First-principles data

WSnS3Te (space group P3m1)
functional: PBE+D3(BJ)
near-Fermi-level density of states (DOS, window half-width ≈ 0.2 eV): 0.139 states/eV per atom

copper cadmium hafnium oxide (Cu2CdHfO4) (space group No. 164)
functional: vdW-DF
near-Fermi-level density of states (DOS, window half-width ≈ 0.2 eV): 0.432 states/eV per atom
degree of spin polarisation around E_F: -0.89 %
maximum local spin moment: 0.159 μ_B

intermetallic Ag4PdCuSn2 (space group No. 6), +0.75% equibiaxial strain in (001)
functional: vdW-DF-C09
near-Fermi-level density of states (DOS, window half-width ≈ 0.2 eV): 0.296 states/eV per atom

HgGaTe2 (space group R-3m), on the lattice of InGaTe2
functional: PBEsol
remark: doubtful
near-Fermi-level density of states (DOS, window half-width ≈ 0.2 eV): 0.250 states/eV per atom

Pb2Ge2Se3Te3 (space group No. 8), uniaxial [010] strain of +3%
functional: LDA
near-Fermi-level density of states (DOS, window half-width ≈ 0.2 eV): 0.503 states/eV per atom
E_strained − E_unstrained: 3.119 meV atom⁻¹
uniaxial tensile stress (negative in compression): 1.107 GPa

strontium copper cobalt oxide (Sr2CuCoO6) (space group No. 123)
functional: PBE
near-Fermi-level density of states (DOS, window half-width ≈ 0.2 eV): 0.623 states/eV per atom
degree of spin polarisation around E_F: -61.06 %
maximum local spin moment: 1.897 μ_B

niobium tungsten silicide (NbWSi4) (space group No. 12), uniaxial [010] strain of +0.75%
functional: rev-vdW-DF2
near-Fermi-level density of states (DOS, window half-width ≈ 0.2 eV): 0.257 states/eV per atom

Ag2BiPO6 (space group No. 146), uniaxial [0001] strain of -2.4%
functional: LDA
remark: doubtful
near-Fermi-level density of states (DOS, window half-width ≈ 0.2 eV): 0.234 states/eV per atom

Pd2Ni2GeSi3 (space group Pm)
functional: LAK
near-Fermi-level density of states (DOS, window half-width ≈ 0.2 eV): 0.315 states/eV per atom

intermetallic CaPb2 (space group No. 194), -1% equibiaxial strain in (0001)
functional: LDA
near-Fermi-level density of states (DOS, window half-width ≈ 0.2 eV): 0.464 states/eV per atom
E_strained − E_unstrained: 2.444 meV atom⁻¹
mean in-plane stress (negative in compression): -1.327 GPa

intermetallic MnCoPd3Ni3 (space group No. 115)
functional: PW91
near-Fermi-level density of states (DOS, window half-width ≈ 0.2 eV): 1.096 states/eV per atom
degree of spin polarisation around E_F: -66.42 %
maximum local spin moment: 3.707 μ_B

D023 HfAl3 (space group I4/mmm), +1% biaxial strain in the (110) plane
functional: r2SCAN
near-Fermi-level density of states (DOS, window half-width ≈ 0.2 eV): 0.264 states/eV per atom
E_strained − E_unstrained: 2.908 meV atom⁻¹
mean in-plane stress (negative in compression): 2.726 GPa

intermetallic PbAl2 (space group No. 71)
functional: PBE
near-Fermi-level density of states (DOS, window half-width ≈ 0.2 eV): 0.482 states/eV per atom
⟨v_F⟩: 12.07 10⁵ m/s

tantalum chromium titanium carbide (Ta2Cr2TiC5) (space group No. 139), at the lattice parameters of Ta2W2TiC5
functional: PBEsol
near-Fermi-level density of states (DOS, window half-width ≈ 0.2 eV): 0.502 states/eV per atom
degree of spin polarisation around E_F: 50.36 %
maximum local spin moment: 1.839 μ_B

AlBC (space group P-6m2)
functional: PBE
near-Fermi-level density of states (DOS, window half-width ≈ 0.2 eV): 0.170 states/eV per atom
⟨v_F⟩: 9.972 10⁵ m/s

intermetallic Fe6GaBi (space group No. 187), alternating spin-up and spin-down (0001) planes
functional: PBE
near-Fermi-level density of states (DOS, window half-width ≈ 0.2 eV): 1.012 states/eV per atom
degree of spin polarisation around E_F: 0.06 %
maximum local spin moment: 2.202 μ_B
ΔE relative to the FM-initialized calculation: 169.3 meV per Fe atom